| Formula | Space group | System | Method | Remark | Result |
|---|---|---|---|---|---|
| MoP | P-6m2 | Pt migration by the vacancy mechanism, on Mo's site, paired with a vacancy of Mo | r2SCAN | a structure wasn't relaxed in its final electronic state | platinum Bader net charge in the minimum-energy state -0.28 e; magnetic moment of Pt in the lowest-energy state 0 Bohr magnetons; defect-induced volume change upon relaxation, lowest-energy state -0.3 Å3; closest Pt-P contact in the lowest-energy structure 2.48 angstrom; closest Pt-Mo contact in the lowest-energy structure 3.15 angstrom |
| clean (111) surface of platinum | - | surface Pt atom (bonded to H and 9 Pt; level with the adsorbate-free surface's top heavy atom; one of 5 alike) beside reacted AsH3 (split into As (on Pt) and 3 × H (on Pt)), coverage 0.94 × 10¹⁴ cm⁻² | r2SCAN on r2SCAN+rVV10 geometries | other products may be lower | Pt Bader charge (ground state) -0.03 e; Pt Bader charge (core-hole state, incl. hole charge) 0.03 e; spread of the Pt 4f7/2 initial-state shifts across like atoms (highest minus lowest) 0.10 eV |
| AlIr | Pm-3m | vacancy-assisted Pt migration, occupying the Ir lattice site, associated with a missing Ir atom | r2SCAN | - | platinum Bader net charge in the minimum-energy state -2.54 e; magnetic moment of Pt in the lowest-energy state 0 Bohr magnetons; defect-induced volume change upon relaxation, lowest-energy state -3.7 Å3; closest Pt-Al contact in the lowest-energy structure 2.59 angstrom; closest Pt-Ir contact in the lowest-energy structure 2.98 angstrom |
| an extra Pt atom in amorphous Ti38B25N37 | - | relaxed from the largest voids, mean over sites | r2SCAN | a learned potential made the glass | net Bader charge on Pt at the saddle point of the lowest-barrier jump -0.77 e; Bader volume of Pt at the transition state of the easiest hop 21.4 Å3; magnetic moment of Pt at the saddle point of the lowest-barrier hop 0 Bohr magnetons; shortest interatomic distance to Pt at the saddle point of the minimum-barrier jump 2.08 angstrom |
| an extra Pt atom in amorphous Cu50Zr50 | - | relaxed from the largest voids, mean over sites | r2SCAN | a learned potential made the glass | net Bader charge on Pt at the saddle point of the lowest-barrier jump -1.85 e; Bader volume of Pt at the transition state of the easiest hop 24.3 Å3; magnetic moment of Pt at the saddle point of the lowest-barrier hop 0 Bohr magnetons; shortest interatomic distance to Pt at the saddle point of the minimum-barrier jump 2.52 angstrom |
| CoSi2 | Fm-3m | one extra Pt atom, in a Co site, the original Co pushed off it | r2SCAN | - | Bader charge on Pt -2.32 e; atomic magnetic moment of platinum 0 Bohr magnetons; relaxation volume ΔV_rel 11.8 Å3; closest Pt-Si contact 2.47 angstrom; closest Pt-Co contact 2.64 angstrom |
| Ru | P63/mmc | (0001) cleavage with Pt replacing Ru atoms at the fracture plane, Γ_Pt = 3.95 nm⁻² (1 per 4 primitive 2D cells), cell charge q = 0, cleavage between atomic planes spaced by 2.13 Å, pre-cleavage state with Pt in the host | r2SCAN | - | Bader charge on Pt -0.55 e; closest Pt-Ru contact 2.678 angstrom; elongation along the sheet normal -0.01 angstrom |
| single interstitial Pt atom in a-W4N | - | relaxed from the largest voids, site-averaged | r2SCAN | a learned potential made the glass | Bader effective charge of Pt at its stable site, positive for electron loss -1.32 e; atomic volume of Pt at its relaxed site from Bader analysis 19.0 Å3; on-site magnetic moment of platinum in its relaxed configuration 0 Bohr magnetons; separation of the platinum atom from its closest neighbor in the relaxed state 2.53 angstrom |